Simulation summary

Calculations on the (001) surface of SrYGe (I4/mmm) with r²SCAN yield a surface energy of 0.47 J/m².
Calculations on the triclinic Ni7PdSi8(11-2) surface (P-1) (ISPIN = 1) with r²SCAN yield a surface energy of 1.74 J/m².
Calculations on the monoclinic K3BiO(10-1) surface (P2_1/m) with r2SCAN+rVV10 (remark: perhaps lowered by a distortion) yield a surface energy of 0.33 J/m².
With r²SCAN, we obtain for the orthorhombic Sc3TaO7(011) surface (C222_1) a surface energy of 0.81 J/m².
With r2SCAN+rVV10, we obtain for the trigonal Pd7Bi8(11-21) surface (P-3m1) a surface energy of 0.94 J/m².
With r²SCAN, we obtain for the trigonal Er6Cu6BeSi5(11-22) surface (P31m) a surface energy of 1.35 J/m².
With r2SCAN+rVV10, we obtain for the chalcostibite copper antimony disulfide(010) surface (Pnma) a surface energy of 0.44 J/m².
Calculations on the (11-20) surface of HgZnO2 (R-3m) with r²SCAN yield a surface energy of 0.53 J/m².
Calculations on the trigonal BiSiAsO6(2-1-12) surface (P312) with r²SCAN yield a surface energy of 0.97 J/m².
With r²SCAN, we obtain for the hexagonal Ca5Si3(10-11) surface (P6_3/mcm) (remark: perhaps lowered by a distortion) a surface energy of 0.56 J/m².
With r2SCAN+rVV10, we obtain for the (111) surface of Cs2WO4 (Pnma) a surface energy of 0.34 J/m².
With r2SCAN+rVV10, we obtain for the trigonal Sr2LaSbS2(01-11) surface (P-3m1) (remark: perhaps lowered by a distortion) a surface energy of 0.77 J/m².
Calculations on the (100) surface of ThScCu4 (F-43m) with r²SCAN yield a surface energy of 1.31 J/m².
With r2SCAN+U, we obtain for the (02-21) surface of BaMnO2 (P3121) a surface energy of 0.91 J/m².
With r²SCAN, we obtain for the (21-30) surface of ScFe3Si2 (P6/mmm) a surface energy of 2.34 J/m².
With r²SCAN, we obtain for the (101) surface of LaNi2P2 (I4/mmm) (no spin) a surface energy of 1.15 J/m².
Calculations on the (101) surface of Ag15Sn2P15N32 (I-4) with r²SCAN (remark: may be polar) yield a surface energy of 1.20 J/m².
Calculations on the monoclinic Li4Sr4Sb3As(101) surface (Pm) with r2SCAN+rVV10 yield a surface energy of 0.78 J/m².
Calculations on the tetragonal Fe4Co(118) surface (I4/mmm) with r²SCAN yield a surface energy of 2.89 J/m².
Calculations on the monoclinic TaW2Co2NiB3(012) surface (P2_1/c) (ISPIN = 1) with r²SCAN yield a surface energy of 3.55 J/m².
Calculations on the (210) surface of BiP7 (P213) with r²SCAN (remark: perhaps lowered by a distortion) yield a surface energy of 0.25 J/m².
Calculations on the tetragonal ScNi3(210) surface (P-4m2) with r²SCAN yield a surface energy of 2.16 J/m².
Calculations on the monoclinic OsSi2P4(010) surface (P2_1) with r²SCAN (remark: may be polar) yield a surface energy of 1.43 J/m².
Calculations on the rhombohedral Co3NiSi4(01-12) surface (R3) (ISPIN = 1) with r²SCAN yield a surface energy of 1.73 J/m².